Simulation summary

According to PBE+U, Sr3Ni2O5 (Immm, #71) ((100)-plane biaxial strain: +2.4%, cell clamped out of plane) has a near-Fermi-level density of states (DOS, window half-width ≈ 0.2 eV) of 0.213 states/eV per atom, a spin polarization near E_F of -26.03 % and a largest atomic spin magnetic moment of 0.883 Bohr magnetons.

At the PBEsol level, ordered CdSe0.2Te0.8 (I4/mmm, #139) (at a pressure of 2 GPa) shows a near-Fermi-level density of states (DOS, window half-width ≈ 0.2 eV) of 0.416 states/eV per atom.

According to PBEsol, NaCl-type hafnium monocarbide (-1% [001] uniaxial strain) has a near-Fermi-level density of states (DOS, window half-width ≈ 0.2 eV) of 0.144 states/eV per atom, an elastic strain energy of 1.954 meV per atom and an axial stress under uniaxial loading (tensile positive) of -5.257 GPa.

At the LDA level, ZrMoSiGe (Pmmm, #47) (at a pressure of 6 GPa) shows a near-Fermi-level density of states (DOS, window half-width ≈ 0.2 eV) of 0.554 states/eV per atom and a mean Fermi velocity ⟨v_F⟩ of 5.485 10⁵ m/s.

At the LDA level, an ultrathin sheet of Mo3SnTe8 (in-plane ε_xx = ε_yy = -1.2%) shows a near-Fermi-level density of states (DOS, window half-width ≈ 0.2 eV) of 0.437 states/eV per atom.

At the optB88-vdW level, PbCaRu2O6 (I-42m, #121) shows a near-Fermi-level density of states (DOS, window half-width ≈ 0.2 eV) of 0.641 states/eV per atom, a spin polarization near E_F of -37.53 % and a largest atomic spin magnetic moment of 1.047 Bohr magnetons.

At the PBEsol+SOC level, PbGe3 (P-4m2, #115) shows a near-Fermi-level density of states (DOS, window half-width ≈ 0.2 eV) of 0.123 states/eV per atom.

At the PBE level, Ni3Pd3Sn2 (Pmm2) shows a near-Fermi-level density of states (DOS, window half-width ≈ 0.2 eV) of 0.587 states/eV per atom.

At the r2SCAN level, Hf6CN3 (Pm, #6) (-0.75% equibiaxial strain in (100)) shows a near-Fermi-level density of states (DOS, window half-width ≈ 0.2 eV) of 0.376 states/eV per atom and an avg. in-plane stress (+ = tension) of -3.978 GPa.

At the LDA level, tin (Pm-3m, #221) (remark: doubtful) shows a near-Fermi-level density of states (DOS, window half-width ≈ 0.2 eV) of 0.541 states/eV per atom and a mean Fermi velocity ⟨v_F⟩ of 13.87 10⁵ m/s.

According to PBEsol, WB4 (Immm) (-1.5% biaxial strain in the (001) plane) has a near-Fermi-level density of states (DOS, window half-width ≈ 0.2 eV) of 0.086 states/eV per atom, an elastic strain energy of 8.497 meV per atom and an avg. in-plane stress (+ = tension) of -11.07 GPa.

According to rev-vdW-DF2, CrVN2Cl2 (P-6m2, #187) (remark: not the ground state) has a near-Fermi-level density of states (DOS, window half-width ≈ 0.2 eV) of 0.681 states/eV per atom, a spin polarization near E_F of 79.41 % and a largest atomic spin magnetic moment of 3.536 Bohr magnetons.

According to PBE, BaPd2PAs (P4/mmm, #123) (+1% equibiaxial strain in (001)) (remark: doubtful) has a near-Fermi-level density of states (DOS, window half-width ≈ 0.2 eV) of 0.370 states/eV per atom.

At the WC level, a sheet of Nb2S3Se shows a near-Fermi-level density of states (DOS, window half-width ≈ 0.2 eV) of 0.799 states/eV per atom.

According to PBEsol, HfNbTi2Si4 (Pmmm) (+2% biaxial strain in the (001) plane, other dimensions held) has a near-Fermi-level density of states (DOS, window half-width ≈ 0.2 eV) of 0.592 states/eV per atom and an avg. in-plane stress (+ = tension) of 5.293 GPa.

At the rSCAN level, MoNiSi (F-43m, #216) shows a near-Fermi-level density of states (DOS, window half-width ≈ 0.2 eV) of 0.439 states/eV per atom, a mean Fermi velocity ⟨v_F⟩ of 1.749 10⁵ m/s, a spin polarization near E_F of 34.87 % and a largest atomic spin magnetic moment of 1.325 Bohr magnetons.

At the r2SCAN level, Li2Co3Ni3C2 (P-4m2, #115) shows a near-Fermi-level density of states (DOS, window half-width ≈ 0.2 eV) of 0.673 states/eV per atom, a spin polarization near E_F of -13.87 % and a largest atomic spin magnetic moment of 1.489 Bohr magnetons.

At the LDA level, TaAlF5 (Immm, #71) shows a near-Fermi-level density of states (DOS, window half-width ≈ 0.2 eV) of 0.833 states/eV per atom.

According to LDA, Sr2HfFeO6 (Fm-3m) (+1.6% biaxial strain in the (001) plane) has a near-Fermi-level density of states (DOS, window half-width ≈ 0.2 eV) of 0.402 states/eV per atom, a spin polarization near E_F of -98.99 % and a largest atomic spin magnetic moment of 1.588 Bohr magnetons.

According to PBE, B1 silicon carbide has a near-Fermi-level density of states (DOS, window half-width ≈ 0.2 eV) of 0.150 states/eV per atom.

At the GFN1-xTB (tight binding) level, Si2CGe (R3m, #160) shows a near-Fermi-level density of states (DOS, window half-width ≈ 0.2 eV) of 0.121 states/eV per atom.

According to PBEsol, Sc2AlP3 (P-6m2, #187) (at a pressure of 5 GPa) has a near-Fermi-level density of states (DOS, window half-width ≈ 0.2 eV) of 0.194 states/eV per atom.

At the PBEsol+U level, Cu2SnO4 (I-42m, #121) shows a near-Fermi-level density of states (DOS, window half-width ≈ 0.2 eV) of 0.301 states/eV per atom.

At the r2SCAN level, HfNb3N4 (R-3m, #166) shows a near-Fermi-level density of states (DOS, window half-width ≈ 0.2 eV) of 0.381 states/eV per atom.